Relaxed structures from a DFT study of these cases:
- the reaction Zr* + F* + Hdmae(g) → Zr(dmae)* + HF(g) (dmae = 2-dimethylaminoethoxide) at the added Zr atom (originally bonded to 6 F) on β-ZrF4(100) with one added ZrF4 unit
- the reaction Zr(dmae)* + 3 F* → ZrF3(dmae)(g) (dmae = 2-dimethylaminoethoxide) at the added Zr atom (originally bonded to 6 F) on β-ZrF4(100) with one added ZrF4 unit
- the reaction Zr* + 4 F* → ZrF4(g) at the added Zr atom (originally bonded to 6 F) on β-ZrF4(100) with one added ZrF4 unit
- the reaction Zr* + 4 F* + Hdmae(g) → ZrF3(dmae)(g) + HF(g) (dmae = 2-dimethylaminoethoxide) at the added Zr atom (originally bonded to 6 F) on β-ZrF4(100) with one added ZrF4 unit
- the etch reaction ZrF4(s) + Hdmae(g) → ZrF3(dmae)(g) + HF(g) (dmae = 2-dimethylaminoethoxide) of bulk ZrF4 (C2/c)
- the added Zr atom (originally bonded to 6 F) carrying 1 dmae (the surface has 1 F fewer; dmae = 2-dimethylaminoethoxide) on β-ZrF4(100) with one added ZrF4 unit

They can include metastable forms and reference structures, such as a clean host or a free molecule. Learned potentials proposed many of the starting structures, and made any amorphous part.

A slab (C4F131H10NOZr33), relaxed in r2SCAN+rVV10 with the first 54 atoms held:
180
Lattice="12.5928 0 0 3.1541 12.1914 0 0 0 35" pbc="T T F"
F 8.293 0.229 6.013
F 3.203 1.425 6
F 3.574 6.325 6.014
F 11.076 7.521 6
F 10.513 4.226 6.604
F 6.764 6.041 6.618
F 5.794 10.322 6.604
F 14.638 12.137 6.617
F 1.495 4.386 6.896
F 9.369 10.482 6.896
F 5.878 0.895 7.079
F 13.751 6.991 7.079
F 4.005 3.724 7.285
F 11.879 9.819 7.285
Zr 4.113 1.719 7.613
Zr 2.83 5.574 7.57
Zr 11.987 7.815 7.613
Zr 10.704 11.67 7.57
F 10.845 2.102 8.087
F 6.126 8.197 8.088
F 8.74 5.354 8.188
F 4.021 11.45 8.188
F 11.486 5.972 8.32
F 6.767 12.068 8.32
F 4.787 5.819 8.4
F 12.66 11.915 8.4
Zr 11.532 0.152 8.48
Zr 10.416 4.125 8.471
Zr 6.812 6.248 8.48
Zr 5.697 10.221 8.471
F 7.436 0.999 9.049
F 2.662 2.151 9
F 2.717 7.094 9.049
F 10.536 8.247 9.001
F 0.376 1.393 9.327
F 5.309 2.244 9.284
F 8.855 3.015 9.265
F 12.305 3.808 9.312
F 6.688 4.335 9.289
F 8.249 7.488 9.327
F 13.182 8.34 9.285
F 4.135 9.111 9.265
F 7.586 9.904 9.312
F 14.561 10.431 9.289
F 2.225 4.56 9.396
F 10.1 10.656 9.396
F 10.72 0.757 10.428
Zr 7.088 2.545 10.386
Zr 1.327 2.974 10.4
F 10.132 5.055 10.414
F 6.001 6.853 10.428
Zr 2.369 8.641 10.386
Zr 9.201 9.069 10.4
F 5.413 11.15 10.414
F 6.235 0.942 11.43
F 1.839 1.196 11.448
F 11.023 9.451 11.411
F 3.311 10.155 11.45
F 8.648 1.646 11.489
F 3.078 3.353 11.509
F 5.633 3.502 11.547
F 8.035 4.054 11.457
F 13.383 4.656 11.53
F 14.048 7.063 11.452
F 9.709 7.294 11.456
F 3.915 7.737 11.493
F 12.281 2.462 11.561
F 7.552 8.551 11.552
F 13.509 9.556 11.579
F 8.689 10.703 11.592
Zr 9.378 5.385 12.346
Zr 4.665 11.487 12.336
F 12.226 0.107 12.355
Zr 10.605 1.463 12.373
F 10.297 3.489 12.392
F 7.48 6.185 12.363
Zr 5.89 7.561 12.368
F 5.566 9.581 12.389
F 5.08 5.69 12.745
F 11.385 5.68 12.814
F 6.672 11.77 12.755
F 12.991 11.772 12.778
F 4.604 1.793 13.029
Zr 12.141 9.908 13.142
F 10.595 11.344 13.076
Zr 4.31 3.818 13.171
F 2.678 5.156 13.151
Zr 13.401 5.98 13.164
Zr 8.679 12.107 13.166
F 12.446 7.884 13.263
F 10.33 9.013 13.763
F 2.215 7.382 13.899
F 1.53 0.657 13.967
F 6.868 1.256 14.044
F 9.273 1.79 13.975
F 13.117 3.969 13.979
F 8.609 4.306 14.014
F 9.331 6.71 13.964
F 4.603 7.883 13.992
F 3.871 10.434 14.004
F 11.797 1.851 14.083
F 2.753 2.802 14.135
F 6.198 3.622 14.097
F 7.135 8 14.068
F 14.07 9.769 14.085
F 8.36 10.299 14.205
F 4.733 0.385 15.062
Zr 0.993 2.298 15.13
F 4.175 4.664 15.093
F 12.913 6.158 15.142
Zr 8.893 8.408 15.126
Zr 3.071 8.819 15.091
F 11.953 10.609 15.111
Zr 7.827 2.736 15.165
F 10.881 7.645 15.672
F 9.626 3.122 16.141
F 4.851 9.321 16.067
F 12.736 0.628 16.162
F 8.25 0.907 16.201
F 1.884 3.94 16.23
F 3.51 7.074 16.223
F 13.879 8.266 16.152
F 2.52 1.464 16.349
F 6.12 2.244 16.33
F 8.37 6.826 16.377
F 7.448 9.136 16.435
F 9.834 9.834 16.361
F 12.197 3.023 16.48
F 7.462 4.335 16.458
F 15.223 10.271 16.549
Zr 4.489 1.14 17.04
Zr 3.371 5.15 17.024
Zr 12.326 7.191 17.038
F 11.464 5.34 17.123
Zr 11.23 11.207 17.06
F 6.765 11.453 17.105
F 5.415 5.588 17.187
F 13.273 11.804 17.228
F 4.068 3.193 17.332
F 9.353 12.09 17.304
F 14.086 6.092 17.456
F 12.101 9.317 17.465
Zr 10.747 3.425 17.945
Zr 5.94 9.655 17.88
Zr 15.214 11.818 17.886
Zr 7.363 5.781 17.994
F 10.374 7.519 18.001
F 9.246 4.849 18.228
F 6.447 7.621 18.157
F 4.562 11.409 18.195
F 11.852 1.539 18.485
F 9.401 2.255 18.633
F 4.296 8.949 18.619
F 4.372 1.083 18.916
F 3.433 5.217 18.916
F 11.281 11.313 18.942
O 12.393 7.16 19.182
F 6.704 4.635 19.332
F 11.661 4.106 19.478
F 8.42 6.829 19.469
F 6.922 10.017 19.453
F 14.683 10.995 19.512
H 14.121 6.185 19.815
H 14.217 7.951 19.764
C 13.571 7.103 20.011
Zr 10.414 7.394 20.042
H 12.777 9.566 20.256
F 9.681 9.071 20.544
F 10.247 5.944 21.271
C 12.471 9.487 21.296
C 13.114 7.136 21.454
H 11.649 10.179 21.459
N 12.015 8.114 21.609
H 12.722 6.159 21.743
H 13.319 9.755 21.933
H 13.953 7.386 22.114
C 11.483 8.077 22.983
H 10.626 8.747 23.046
H 11.173 7.064 23.227
H 12.248 8.409 23.693

A slab (C4F131H10NOZr33), relaxed in r2SCAN+rVV10 with the first 54 atoms held:
180
Lattice="12.5928 0 0 3.1541 12.1914 0 0 0 35" pbc="T T F"
F 8.293 0.229 6.013
F 3.203 1.425 6
F 3.574 6.325 6.014
F 11.076 7.521 6
F 10.513 4.226 6.604
F 6.764 6.041 6.618
F 5.794 10.322 6.604
F 14.638 12.137 6.617
F 1.495 4.386 6.896
F 9.369 10.482 6.896
F 5.878 0.895 7.079
F 13.751 6.991 7.079
F 4.005 3.724 7.285
F 11.879 9.819 7.285
Zr 4.113 1.719 7.613
Zr 2.83 5.574 7.57
Zr 11.987 7.815 7.613
Zr 10.704 11.67 7.57
F 10.845 2.102 8.087
F 6.126 8.197 8.088
F 8.74 5.354 8.188
F 4.021 11.45 8.188
F 11.486 5.972 8.32
F 6.767 12.068 8.32
F 4.787 5.819 8.4
F 12.66 11.915 8.4
Zr 11.532 0.152 8.48
Zr 10.416 4.125 8.471
Zr 6.812 6.248 8.48
Zr 5.697 10.221 8.471
F 7.436 0.999 9.049
F 2.662 2.151 9
F 2.717 7.094 9.049
F 10.536 8.247 9.001
F 0.376 1.393 9.327
F 5.309 2.244 9.284
F 8.855 3.015 9.265
F 12.305 3.808 9.312
F 6.688 4.335 9.289
F 8.249 7.488 9.327
F 13.182 8.34 9.285
F 4.135 9.111 9.265
F 7.586 9.904 9.312
F 14.561 10.431 9.289
F 2.225 4.56 9.396
F 10.1 10.656 9.396
F 10.72 0.757 10.428
Zr 7.088 2.545 10.386
Zr 1.327 2.974 10.4
F 10.132 5.055 10.414
F 6.001 6.853 10.428
Zr 2.369 8.641 10.386
Zr 9.201 9.069 10.4
F 5.413 11.15 10.414
F 14.081 7.05 11.438
F 9.707 7.295 11.443
F 6.193 0.982 11.46
F 1.84 1.195 11.457
F 8.64 1.626 11.481
F 3.102 3.362 11.485
F 5.613 3.495 11.544
F 8.035 4.029 11.47
F 3.929 7.746 11.512
F 10.992 9.423 11.453
F 3.317 10.142 11.477
F 8.664 10.748 11.52
F 12.287 2.456 11.564
F 13.417 4.63 11.573
F 7.553 8.558 11.554
F 13.509 9.586 11.556
Zr 9.384 5.388 12.332
F 7.492 6.173 12.315
F 12.226 0.098 12.358
Zr 10.607 1.47 12.361
F 10.299 3.486 12.369
Zr 5.893 7.559 12.37
F 5.582 9.594 12.415
Zr 4.669 11.484 12.351
F 5.083 5.701 12.806
F 11.394 5.682 12.761
F 6.675 11.805 12.775
F 12.998 11.787 12.759
F 10.587 11.311 12.998
F 12.466 7.892 13.142
Zr 12.168 9.928 13.135
F 4.627 1.795 13.208
Zr 4.301 3.807 13.167
F 2.683 5.179 13.218
Zr 13.39 5.999 13.192
Zr 8.695 12.081 13.165
F 9.391 6.756 13.929
F 2.218 7.425 13.877
F 1.491 0.61 13.989
F 9.287 1.804 13.964
F 2.601 2.803 13.956
F 6.278 3.64 14.017
F 8.663 4.352 14.023
F 4.638 7.94 14.047
F 7.13 7.897 14.033
F 10.533 9.009 13.989
F 8.381 10.156 13.986
F 6.914 1.212 14.054
F 11.8 1.857 14.081
F 13.049 4.059 14.074
F 14.011 9.757 14.13
F 3.891 10.402 14.075
F 4.887 0.179 15.137
Zr 0.975 2.307 15.123
Zr 7.839 2.761 15.136
F 4.192 4.435 15.129
F 12.765 6.322 15.12
Zr 8.881 8.391 15.108
Zr 3.072 8.793 15.128
F 11.927 10.905 15.061
F 10.595 7.601 16.049
F 9.641 3.164 16.103
F 3.545 6.925 16.108
F 0.207 0.689 16.243
F 2.652 1.426 16.191
F 6.057 2.298 16.228
F 1.931 3.799 16.234
F 14.032 8.21 16.209
F 7.318 9.17 16.209
F 9.697 10.022 16.208
F 8.266 0.98 16.257
F 8.212 6.845 16.329
F 15.062 10.412 16.426
F 12.174 3.083 16.491
F 7.461 4.311 16.468
F 4.659 9.181 16.488
Zr 4.527 1.178 17.036
F 12.107 9.394 17.046
Zr 11.174 11.212 16.976
Zr 3.356 5.098 17.051
F 5.411 5.485 17.183
Zr 12.398 7.261 17.187
F 6.809 11.477 17.187
F 14.073 5.915 17.315
F 6.277 0.057 17.426
F 11.534 5.41 17.434
F 4.053 3.16 17.477
F 13.091 11.758 17.621
Zr 6.128 9.696 17.918
Zr 15.165 11.805 17.895
Zr 10.701 3.457 17.957
Zr 7.324 5.812 17.971
F 6.232 7.632 18.036
F 4.5 11.215 18.056
F 9.192 4.877 18.211
F 11.755 1.518 18.448
F 9.305 2.292 18.567
F 10.807 7.71 18.571
F 8.063 9.688 18.638
F 13.305 7.784 18.778
F 10.606 10.465 18.758
F 4.355 1.052 18.913
F 3.44 5.323 18.919
F 8.4 7.083 19.164
F 6.74 4.822 19.467
F 11.484 3.868 19.643
F 14.902 11.005 19.577
F 5.559 9.565 19.705
Zr 9.602 8.792 19.928
H 11.588 5.972 20.29
H 9.372 5.376 20.78
H 12.339 7.42 20.971
C 11.65 6.603 21.17
F 8.129 8.868 21.155
O 10.802 9.64 21.192
N 10.304 7.123 21.493
C 9.373 5.992 21.676
H 8.369 6.373 21.853
H 12.023 5.997 22.003
H 9.692 5.378 22.524
H 12.23 9.023 22.518
C 11.148 9.188 22.479
C 10.367 7.911 22.752
H 9.343 8.149 23.034
H 10.9 9.949 23.225
H 10.826 7.309 23.546

A slab (C4F131H10NOZr33), relaxed in r2SCAN+rVV10 with the first 54 atoms held:
180
Lattice="12.5928 0 0 3.1541 12.1914 0 0 0 35" pbc="T T F"
F 8.293 0.229 6.013
F 3.203 1.425 6
F 3.574 6.325 6.014
F 11.076 7.521 6
F 10.513 4.226 6.604
F 6.764 6.041 6.618
F 5.794 10.322 6.604
F 14.638 12.137 6.617
F 1.495 4.386 6.896
F 9.369 10.482 6.896
F 5.878 0.895 7.079
F 13.751 6.991 7.079
F 4.005 3.724 7.285
F 11.879 9.819 7.285
Zr 4.113 1.719 7.613
Zr 2.83 5.574 7.57
Zr 11.987 7.815 7.613
Zr 10.704 11.67 7.57
F 10.845 2.102 8.087
F 6.126 8.197 8.088
F 8.74 5.354 8.188
F 4.021 11.45 8.188
F 11.486 5.972 8.32
F 6.767 12.068 8.32
F 4.787 5.819 8.4
F 12.66 11.915 8.4
Zr 11.532 0.152 8.48
Zr 10.416 4.125 8.471
Zr 6.812 6.248 8.48
Zr 5.697 10.221 8.471
F 7.436 0.999 9.049
F 2.662 2.151 9
F 2.717 7.094 9.049
F 10.536 8.247 9.001
F 0.376 1.393 9.327
F 5.309 2.244 9.284
F 8.855 3.015 9.265
F 12.305 3.808 9.312
F 6.688 4.335 9.289
F 8.249 7.488 9.327
F 13.182 8.34 9.285
F 4.135 9.111 9.265
F 7.586 9.904 9.312
F 14.561 10.431 9.289
F 2.225 4.56 9.396
F 10.1 10.656 9.396
F 10.72 0.757 10.428
Zr 7.088 2.545 10.386
Zr 1.327 2.974 10.4
F 10.132 5.055 10.414
F 6.001 6.853 10.428
Zr 2.369 8.641 10.386
Zr 9.201 9.069 10.4
F 5.413 11.15 10.414
F 14.067 7.053 11.433
F 9.701 7.291 11.441
F 11.002 9.415 11.436
F 6.198 0.979 11.456
F 1.843 1.196 11.456
F 8.64 1.628 11.483
F 3.098 3.366 11.492
F 5.614 3.501 11.54
F 8.033 4.032 11.47
F 3.926 7.741 11.511
F 3.318 10.143 11.475
F 8.655 10.734 11.538
F 12.287 2.458 11.565
F 13.417 4.635 11.563
F 7.552 8.553 11.553
F 13.515 9.578 11.57
Zr 9.382 5.384 12.334
F 7.484 6.17 12.331
Zr 4.669 11.486 12.349
F 12.229 0.101 12.352
Zr 10.605 1.468 12.361
F 10.298 3.484 12.372
Zr 5.894 7.56 12.371
F 5.582 9.594 12.408
F 5.081 5.701 12.811
F 11.393 5.684 12.764
F 6.673 11.804 12.775
F 13.007 11.785 12.764
F 10.592 11.33 12.949
Zr 12.157 9.933 13.136
F 4.634 1.794 13.178
Zr 4.305 3.807 13.168
F 2.681 5.177 13.231
Zr 13.393 6.002 13.181
F 12.454 7.897 13.179
Zr 8.695 12.084 13.165
F 2.225 7.447 13.845
F 9.375 6.747 13.92
F 10.474 9.029 13.927
F 1.487 0.619 13.986
F 9.275 1.793 13.968
F 2.621 2.794 13.973
F 6.285 3.613 14.015
F 13.045 4.035 14.038
F 8.669 4.338 14.032
F 4.647 7.943 14.047
F 7.139 7.934 14.036
F 6.903 1.176 14.1
F 11.785 1.851 14.084
F 8.382 10.208 14.059
F 3.89 10.405 14.07
F 13.999 9.767 14.153
F 11.873 10.891 15.04
F 4.816 0.228 15.13
Zr 0.965 2.319 15.115
F 4.206 4.431 15.128
F 12.833 6.281 15.116
Zr 8.895 8.383 15.112
Zr 3.068 8.795 15.117
Zr 7.846 2.747 15.152
F 10.656 7.584 15.928
F 9.637 3.136 16.136
F 3.547 6.923 16.084
F 0.19 0.688 16.225
F 2.61 1.425 16.221
F 6.051 2.298 16.249
F 1.929 3.821 16.209
F 14.051 8.196 16.222
F 8.252 0.98 16.302
F 8.242 6.831 16.321
F 7.346 9.148 16.271
F 9.706 9.955 16.301
F 15.093 10.397 16.438
F 12.179 3.09 16.493
F 7.465 4.307 16.463
F 4.676 9.176 16.477
Zr 4.5 1.184 17.012
Zr 3.359 5.108 17.042
F 12.131 9.391 17.007
Zr 11.174 11.199 17.01
F 5.423 5.497 17.145
Zr 12.394 7.26 17.174
F 6.809 11.46 17.196
F 14.084 5.92 17.346
F 6.232 0.039 17.419
F 11.502 5.42 17.375
F 4.041 3.16 17.468
F 13.135 11.772 17.542
Zr 6.113 9.684 17.917
Zr 15.176 11.823 17.881
Zr 10.722 3.486 17.983
Zr 7.325 5.808 17.963
F 6.209 7.628 18.054
F 4.502 11.197 18.074
F 9.182 4.873 18.219
F 10.69 7.771 18.396
F 11.782 1.534 18.451
F 9.345 2.304 18.645
F 13.191 7.743 18.815
F 8.031 9.715 18.768
F 4.298 1.054 18.905
F 3.493 5.33 18.906
O 10.784 10.547 18.914
F 8.402 7.125 19.098
H 8.32 0.312 19.301
F 6.717 4.803 19.435
F 11.56 3.94 19.616
F 14.856 11.068 19.58
F 5.57 9.573 19.726
C 11.117 11.605 19.835
H 5.971 0.153 19.926
Zr 9.64 8.774 19.902
H 11.944 11.255 20.459
C 9.879 11.966 20.612
H 7.36 11.221 20.653
F 11.252 8.611 20.893
H 6.941 0.557 21.348
N 9.326 10.764 21.276
F 8.625 8.154 21.399
C 7.894 10.998 21.572
H 7.472 10.108 22.032
H 7.792 11.85 22.251
H 11.095 10.435 22.397
C 10.026 10.533 22.562
H 9.658 9.612 23.007
H 9.83 11.374 23.235

A slab (C4F131H10NOZr33), relaxed in r2SCAN+rVV10 with the first 54 atoms held:
180
Lattice="12.5928 0 0 3.1541 12.1914 0 0 0 35" pbc="T T F"
F 8.293 0.229 6.013
F 3.203 1.425 6
F 3.574 6.325 6.014
F 11.076 7.521 6
F 10.513 4.226 6.604
F 6.764 6.041 6.618
F 5.794 10.322 6.604
F 14.638 12.137 6.617
F 1.495 4.386 6.896
F 9.369 10.482 6.896
F 5.878 0.895 7.079
F 13.751 6.991 7.079
F 4.005 3.724 7.285
F 11.879 9.819 7.285
Zr 4.113 1.719 7.613
Zr 2.83 5.574 7.57
Zr 11.987 7.815 7.613
Zr 10.704 11.67 7.57
F 10.845 2.102 8.087
F 6.126 8.197 8.088
F 8.74 5.354 8.188
F 4.021 11.45 8.188
F 11.486 5.972 8.32
F 6.767 12.068 8.32
F 4.787 5.819 8.4
F 12.66 11.915 8.4
Zr 11.532 0.152 8.48
Zr 10.416 4.125 8.471
Zr 6.812 6.248 8.48
Zr 5.697 10.221 8.471
F 7.436 0.999 9.049
F 2.662 2.151 9
F 2.717 7.094 9.049
F 10.536 8.247 9.001
F 0.376 1.393 9.327
F 5.309 2.244 9.284
F 8.855 3.015 9.265
F 12.305 3.808 9.312
F 6.688 4.335 9.289
F 8.249 7.488 9.327
F 13.182 8.34 9.285
F 4.135 9.111 9.265
F 7.586 9.904 9.312
F 14.561 10.431 9.289
F 2.225 4.56 9.396
F 10.1 10.656 9.396
F 10.72 0.757 10.428
Zr 7.088 2.545 10.386
Zr 1.327 2.974 10.4
F 10.132 5.055 10.414
F 6.001 6.853 10.428
Zr 2.369 8.641 10.386
Zr 9.201 9.069 10.4
F 5.413 11.15 10.414
F 14.081 7.041 11.427
F 9.698 7.287 11.439
F 6.198 0.984 11.466
F 1.842 1.194 11.456
F 8.641 1.628 11.484
F 3.105 3.36 11.48
F 5.614 3.495 11.542
F 8.034 4.028 11.472
F 3.925 7.743 11.511
F 7.551 8.559 11.544
F 10.972 9.413 11.483
F 3.316 10.145 11.478
F 8.655 10.753 11.52
F 12.287 2.455 11.564
F 13.417 4.627 11.576
F 13.506 9.583 11.556
Zr 9.384 5.385 12.335
F 7.492 6.169 12.321
Zr 4.67 11.485 12.35
F 12.224 0.099 12.364
Zr 10.606 1.468 12.361
F 10.298 3.484 12.373
Zr 5.895 7.558 12.365
F 5.579 9.591 12.404
F 12.995 11.788 12.747
F 5.085 5.698 12.805
F 11.396 5.683 12.75
F 6.673 11.794 12.791
F 10.584 11.301 12.998
F 12.469 7.896 13.122
F 4.627 1.792 13.211
Zr 4.304 3.806 13.163
F 2.683 5.179 13.214
Zr 13.388 6.007 13.183
Zr 12.171 9.935 13.158
Zr 8.697 12.078 13.169
F 2.591 2.808 13.941
F 9.407 6.764 13.924
F 2.219 7.424 13.862
F 1.486 0.619 13.985
F 9.292 1.792 13.975
F 6.284 3.626 14.017
F 8.671 4.346 14.037
F 4.643 7.934 14.043
F 7.138 7.917 14.006
F 8.421 10.149 13.993
F 6.918 1.194 14.069
F 11.8 1.871 14.081
F 13.045 4.083 14.085
F 10.58 8.996 14.078
F 14.029 9.765 14.12
F 3.907 10.406 14.075
F 4.873 0.169 15.136
Zr 0.972 2.321 15.115
Zr 7.845 2.743 15.146
F 4.189 4.425 15.122
F 12.724 6.358 15.113
Zr 8.876 8.38 15.118
Zr 3.078 8.792 15.113
F 11.938 10.925 15.057
F 9.636 3.138 16.137
F 3.541 6.921 16.094
F 0.221 0.688 16.235
F 2.644 1.43 16.182
F 6.045 2.283 16.224
F 1.934 3.799 16.225
F 8.105 6.81 16.238
F 10.503 7.557 16.154
F 14.036 8.209 16.175
F 7.285 9.172 16.171
F 8.249 0.977 16.305
F 9.678 9.999 16.28
F 15.085 10.403 16.422
F 12.176 3.093 16.495
F 7.453 4.275 16.482
F 4.659 9.171 16.477
Zr 4.513 1.177 17.035
Zr 3.356 5.099 17.04
F 12.078 9.358 16.97
Zr 11.153 11.202 17.019
F 5.41 5.471 17.143
Zr 12.41 7.268 17.175
F 6.787 11.472 17.185
F 14.059 5.904 17.292
F 6.238 0.039 17.442
F 11.516 5.438 17.428
F 4.048 3.165 17.478
F 13.136 11.743 17.551
Zr 7.312 5.805 17.94
Zr 6.132 9.679 17.89
Zr 15.183 11.822 17.867
Zr 10.716 3.486 17.986
F 6.181 7.618 18.025
F 4.489 11.155 18.088
F 9.171 4.874 18.211
F 11.781 1.529 18.44
F 8.11 9.611 18.522
F 9.354 2.296 18.646
F 10.938 7.766 18.687
F 13.428 7.848 18.695
F 4.32 1.059 18.909
F 3.451 5.359 18.902
O 10.854 10.587 18.949
F 8.429 7.175 18.974
F 6.699 4.906 19.475
F 11.56 3.932 19.623
F 14.882 11.106 19.594
F 5.73 9.583 19.731
H 12.166 12.052 19.686
Zr 9.559 8.803 19.9
H 12.981 9.705 20.067
C 11.517 11.252 20.052
H 12.552 7.539 20.662
H 10.747 11.705 20.68
C 12.326 10.206 20.778
F 8.835 10.266 20.899
F 9.257 7.589 21.337
N 11.422 9.185 21.363
C 12.174 7.928 21.602
H 12.949 10.655 21.559
H 11.51 7.204 22.067
H 13.019 8.128 22.269
H 10.443 10.633 22.565
C 10.919 9.663 22.673
H 10.187 8.956 23.055
H 11.759 9.738 23.371
